At the HSE12s level, Ag4Al (Immm) shows a density of electronic states g(E) within roughly 0.2 eV on either side of the Fermi level of 0.210 states/eV per atom. According to DFT (LDA), ordered AuIn0.5Ga0.5Te2 (I-42m) has a formation energy per atom of -0.15 eV per atom. According to PBEsol on HSE06 bands with spin–orbit coupling, CaZnSi2N4 (I-4) has a spherically averaged electron mobility μ_n (300 K) of 156.2 cm² V⁻¹ s⁻¹, a basal-plane electron mobility at room temperature of 168.8 cm² V⁻¹ s⁻¹ and an electron mobility parallel to c at room temperature of 131.0 cm² V⁻¹ s⁻¹. According to DFT (LDA), CaIn2Te4 (I4/m) has a formation energy per atom of -0.58 eV per atom. At the hybrid DFT (HSE06) level, PbSiGe2 (C2/m) (+3% uniaxial strain along [010]) shows an atomic volume of 26.4 Å³/atom. At the r2SCAN+rVV10 level, Sr2CAs2ClBr (Cm) (-1.5% [010] uniaxial strain, lateral dimensions fixed) shows a computed smallest valence-to-conduction band gap at the same k-point of 1.563 eV. According to DFT (r2SCAN), Mg2GeO4 (P-3m1) has a formation energy per atom of -2.50 eV per atom. At the DFT (LDA) level, Ti4FeS4 (I4/m) shows a net magnetization of 0.21 μB per atom. According to hybrid DFT (HSE06), La3Ge (Pm-3m) has a density of electronic states g(E) within roughly 0.2 eV on either side of the Fermi level of 1.001 states/eV per atom. At the hybrid DFT (HSE06) level, La2Al2Te (R-3m) shows an elastic tensor component C33 of 84.92 GPa, an elastic tensor component C44 of 49.54 GPa, a polycrystalline Poisson's ratio ν (Hill average) of 0.218, a polycrystalline longitudinal sound velocity of 4.711 km/s, a transverse acoustic velocity v_T in polycrystalline form of 2.829 km/s and a Debye temperature derived from elastic moduli of 304.2 K. At the DFT (LDA) level, In2BiTe (R-3m) shows an elastic tensor component C13 of 43.27 GPa, an elastic tensor component C33 of 75.18 GPa, an elastic tensor component C44 of 32.64 GPa, a polycrystalline Poisson's ratio ν (Hill average) of 0.318, a polycrystalline longitudinal sound velocity of 3.190 km/s and a transverse acoustic velocity v_T in polycrystalline form of 1.649 km/s. At the DFT-PBEsol level, Al6AsP3Sb2 (P1) shows an atomic volume of 23.4 Å³/atom.